Calculated properties

Si(100)-p(2×2) (clean, buckled dimers), C atom (bonded to 3 H and O; one of 4 alike) of intact adsorbed Ti(OMe)4, coverage 0.85 × 10¹⁴ cm⁻² / r²SCAN ΔSCF on r²SCAN+rVV10 geometries (remark: not checked against measurements) / initial-state part of the C 1s shift (relative to C bonded to 3 H and O in gaseous Ti(OMe)4): 1.54 eV
perovskite-type NaTaO3, coherent (001) layer, biaxial misfit strain um = -1%, single Pnma domain, pseudo-cubic axes ordered a ≤ b, strain-clamped response at 0 K / DFT-LDA (remark: the same calculation in r2SCAN+rVV10 missed its lab check; the soft mode is very sensitive to the pseudopotentials) / average total (electronic + ionic) dielectric constant: 113 / static εr perpendicular to the film surface: 171 / static dielectric tensor component εaa: 83.6 / static dielectric tensor component εbb: 83.6 / static dielectric constant along c: 171
gaseous TaF4(OtBu)⁻, doublet, anion of: (tert-butoxo)tetrafluorotantalum / ωB97X-D3(BJ) / highest Hirshfeld atomic spin density on any F atom: 0.05 / Hirshfeld spin population of the tert-butoxy group: 0.07
N vacancy near the Si3N4/GaN interface, polar faces of GaN, 3.3 Å into the GaN from interface 2 (N-face (000-1) GaN against Si3N4), site bonded to 4 Ga / HISS (remark: one site in one model; the same calculation in HSE06 missed its lab check) / U_eff (q = +2): -0.02 eV / U_eff (q = +1): 2.36 eV / U_eff (q = 0): 0.08 eV
amorphous phase of In-Ga-Zn-O with 1:2:1 cation stoichiometry, O atom (bonded to 2 In and 2 Ga; 2.93 Å from the defect) at interstitial H (charge -1; as H on metal; nearest metals In at 1.8 Å, Ga at 2.2 Å, Ga at 2.7 Å, Zn at 3.1 Å and In at 3.1 Å) / HSE06 on r²SCAN geometries (remark: such values missed their lab check; a learned potential made the glass; usually not the lowest form at this charge) / ¹⁷O NMR quadrupolar coupling parameter C_Q: -2.33 MHz
reactant complex of the gas-phase abstraction Mo((CH3)3CN)2(N(CH3)2)2 + H → Mo(CH3C(CH2)(CH3)N)((CH3)3CN)(N(CH3)2)2 + H2, multiplicity = 2 / ωB97M-V//ωB97X-D3(BJ) (remark: not checked against measurements) / relative enthalpy at 298 K (vs. separated reactants): -48.2 kJ/mol
CH3NH* → CH3* + NH* on Si-terminated RhSi(011) (MnP-type, b < a < c) / optB88-vdW//rev-vdW-DF2 (remark: not checked against measurements) / surface reaction energy ΔE, each adsorbate in its own cell: 0.49 eV
amorphous Al2O3, reaction Al-O + NH3 → Al-NH2 + H-O of one molecule with one Al-O bond, at one 1.82 Å bond picked as typical, with the attacked Al bonded to 5 O, and the leaving O to 3 Al at angles of 118° and 132° to the bond / rev-vdW-DF2 on r²SCAN+rVV10 geometries (remark: not checked against measurements; a learned potential made the glass; other bonds change too; the search is unsure in glasses with a metal) / pre-reaction complex (PRC) formation energy from the free gas molecule and the empty glass host: 2.07 eV
Mn substituting for Al at the Σ5 (310)[001] symmetric tilt grain boundary in CsCl-type RuAl, one solute atom per 0.84 nm² / RPBE (remark: not checked against measurements) / ΔE_seg for the lowest-energy segregation site, bulk RuAl substitutional reference (negative = attractive): -0.06 eV
Rb4Au7Sn2 in R-3m, at the r2SCAN equilibrium geometry / r²SCAN + Boltzmann transport with a constant mean free path (remark: this method missed its lab check) / Hall carrier density at 295 K from the absolute value of the average Hall coefficient: 0.486 ×10²² cm⁻³ / ratio of Hall mobility to mean free path (in nm) at 295 K: 2.79 cm²/Vs
interstitial hydrogen near the interface between amorphous HfO2 and the underlying amorphous In3GaZn2O8, z = 3.0 Å into a-In3GaZn2O8 (z = 0 at interface 1), nearest bonded atoms 1 O at q = +1, 1 Ga and 1 In at q = -1, εF = ε_VBM of a-In3GaZn2O8, μ set by molecular H2 / HSE06 hybrid DFT (remark: one site in one model; not checked against measurements) / formation energy for a defect charge of +1: -2.85 eV / formation energy for a defect charge of 0: 2.39 eV / formation energy for a defect charge of -1: 3.81 eV
the gas-phase insertion MoH2Cp2 + SiCl2 → MoH(SiHCl2)Cp2 / transition-state theory with Eckart tunneling on PBE0-D3(BJ)//ωB97X-D3(BJ) (remark: the same calculation in ωB97M-V missed its lab check on rates; part of the path wasn't followed, so the barrier may be higher; may be far slower at low pressure) / log10 of the high-pressure-limit rate constant (cm³ molecule⁻¹ s⁻¹) at 100 °C: -14.7 / log10 of the high-pressure-limit rate constant (cm³ molecule⁻¹ s⁻¹) at 200 °C: -14.7 / log10 of the high-pressure-limit rate constant (cm³ molecule⁻¹ s⁻¹) at 300 °C: -14.7 / log10 of the high-pressure-limit rate constant (cm³ molecule⁻¹ s⁻¹) at 400 °C: -14.7
gaseous [InH2(NMe2)]2 / PBE0-D3(BJ) / molecular dipole moment: 0.21 D / E(HOMO): -6.87 eV / calculated H-L gap: 6.31 eV / zero point energy: 498.8 kJ/mol / standard molar entropy S°_m(298 K): 481 J/(mol K) / harmonic IR peak position of the most intense band: 572 cm⁻¹
the reaction Ru(Me-amd)(CO)* → Ru(Me-amd)* + CO* on Ru(10-15), Me-amd: N,N'-dimethylacetamidinate / r²SCAN+rVV10//rev-vdW-DF2 (remark: this method puts whole depositions too far uphill) / surface reaction energy ΔE, each adsorbate in its own cell: -0.23 eV
CH on Pt(111), A = 1.29 nm² / rev-vdW-DF2 (remark: the surface itself rearranges) / average formation energy per adsorbate at a coverage of 9.3 nm⁻², relative to gas-phase CH4 and H2: 1.21 eV / average formation energy per adsorbate at a coverage of 11.7 nm⁻², relative to gas-phase CH4 and H2: 1.36 eV / average formation energy per adsorbate at a coverage of 12.4 nm⁻², relative to gas-phase CH4 and H2: 1.41 eV
hydrogen interstitial defect in amorphous In-Ga-Zn oxide of metal composition In:Ga:Zn = 1:3:2, charge state -1, H forms a hydroxyl on an O with one Zn (2.04 Å) and two In neighbours (2.19, 2.33 Å), nearest other O 1.85 Å from H / r2SCAN meta-GGA (remark: a learned potential made the glass; this method's wavenumbers just missed their lab check) / harmonic ν(O-H): 3310 cm⁻¹ / O–H bond distance: 0.986 Å / net atomic charge of H from Bader analysis: 0.62 e
amorphous Si3N4 surface with 4.3 NH2 nm⁻² and 4.3 NH nm⁻², reaction N-H* + Hf(OiPr)4 → N-Hf(OiPr)3* + iPrOH (Hf(OiPr)4 = tetraisopropoxohafnium) at a full inhibitor layer of acetylacetone (enol) (bound by Hacac + NH2* → C5H7O2* + NH3; 3.4 per nm²), 1.16 nm² supercell, gas pressure 10 Pa / transition-state theory on optB88-vdW//r²SCAN+rVV10 (remark: not checked against measurements; from a constrained structure, not a true saddle; its edge-sharing tetrahedra may be unusually reactive; one patch of a glass that a learned potential made; the slab has a lower form; with estimated vibrations) / log10 of the reactive sticking coefficient at 250 °C: -48.5
N on O's site in amorphous InGaZnO4 of low density (4.75 g/cm³), at an O site originally bonded to Ga at 1.84 Å, In at 2.04 Å, In at 2.11 Å / HISS (remark: a learned potential made the glass; not checked against measurements, and a related check on crystals missed; a single hole may be bound too weakly; one site in one model) / E_CBM - E(+/0): 2.14 eV / E_CBM - E(0/-): 1.00 eV / E(+/0) - E_VBM: 1.23 eV / E(0/-) - E_VBM: 2.37 eV
a-TiO2 (4.1 OH/nm²), reaction Ru(tmm)(CO)3 → Ru(tmm)(CO)2* + CO (Ru(tmm)(CO)3 = tricarbonyl(trimethylenemethane)ruthenium) at a full inhibitor layer of pyridine (bound by pyridine + H* → C5H6N*; 1.4 per nm²), supercell area of 1.46 nm² / optB88-vdW//r²SCAN+rVV10 (remark: not checked against measurements; one patch of a glass that a learned potential made; the reference layer relaxed to a lower form; the separated products may be too high) / ΔE, separated reactants → separated products: 0.51 eV
model SiOCH: methylated a-SiO2, 2.8 Si-CH3 nm⁻², 1.4 OH nm⁻², full inhibitor layer of FC6H4NH2 (bound by FC6H4NH2 → C6H5NF* + H*, opening a bond of the surface), 1.45 nm² supercell, coverage of 3.4 molecules/nm² / HSE06-D3(BJ)//r²SCAN+rVV10 (remark: r2SCAN+rVV10 missed its lab check on layers' densities and losses; one patch of a glass that a learned potential made; the slab may have a lower form; this layer may not form) / mean ΔEr per molecule: -0.58 eV / reaction energy for returning the most weakly bound molecule to the layer: -0.28 eV
F-terminated wurtzite ZnO(10-10) with 11.9 F/nm², ligand transfer F* + Hacac → acac* + HF, which hands acac to a top Zn atom (originally bonded to 4 F and 1 O), cell area 1.34 nm² / ωB97M-V//r²SCAN+rVV10 (remark: r2SCAN+rVV10 missed its lab check on barriers; a higher saddle may lie on the way; the surface is metastable, as it has a lower form) / Ea from the adsorbed state: 0.58 eV / transition-state energy vs. reactants at infinite separation: -0.65 eV / reverse activation energy from the adsorbed products: 0.04 eV / effective activation energy Ea,eff (largest uphill climb from any state to a later one, desorption included): 0.68 eV
an isolated pair of neutral Li atoms, lowest electronic state found, relative to the separate atoms / scalar-relativistic LDA (remark: not checked against measurements) / potential energy of interaction with the atoms 0.25 Å apart: 201.3 eV / potential energy of interaction with the atoms 0.3 Å apart: 145.9 eV / potential energy of interaction with the atoms 0.35 Å apart: 108.2 eV / potential energy of interaction with the atoms 0.4 Å apart: 81.30 eV / potential energy of interaction with the atoms 0.45 Å apart: 61.72 eV / potential energy of interaction with the atoms 0.5 Å apart: 47.27 eV
surface dissociation step NH3* + * → NH2* + H* on Al/Ni-terminated NiAl(110) / harmonic transition-state theory on r²SCAN+rVV10//rev-vdW-DF2 (remark: the same calculation in rev-vdW-DF2 missed its lab check on barriers) / lg(k_fwd/s⁻¹) at 200 °C: 1.7 / lg(k_fwd/s⁻¹) at 300 °C: 3.5 / lg(k_fwd/s⁻¹) at 400 °C: 4.8 / log10 kb (s⁻¹ per site, unit coverages) at 300 °C: 4.0 / log10 of the reaction probability per gas-surface collision at 300 °C: -3.7
bare Ru(0001) vs. a-HfO2 (6.7 OH/nm²), initial uptake of tetrakis(tert-butoxo)hafnium after the inhibitor acetylacetone (enol) (100 Pa; a full layer wherever it stays), gas-phase precursor at a pressure of 10 Pa / transition-state theory on r²SCAN+rVV10 (no better than guessing on published processes) (remark: this method missed its lab check on sticking probabilities; first steps on ideal surfaces, not a film's selectivity; one patch of a glass that a learned potential made; the limits are for a further step that takes 1 s or no time; this approach missed its lab check on selectivity; uptake on HfO2 may be too low) / lower bound on the base-10 logarithm of the uptake rate on Ru(0001) relative to HfO2 at 150 °C: 29.9 / lower bound on the base-10 logarithm of the uptake rate on Ru(0001) relative to HfO2 at 250 °C: 25.0 / lower bound on the base-10 logarithm of the uptake rate on Ru(0001) relative to HfO2 at 350 °C: 21.6 / upper bound for the uptake rate on Ru(0001) relative to that on HfO2, as log10, at 150 °C: 37.8 / upper bound for the uptake rate on Ru(0001) relative to that on HfO2, as log10, at 250 °C: 31.4 / upper bound for the uptake rate on Ru(0001) relative to that on HfO2, as log10, at 350 °C: 27.0